DFT results

Within HSE06, SnIn2Te (space group #122) is found to have a calculated HOMO-LUMO energy gap ΔEHL of 0.188 eV.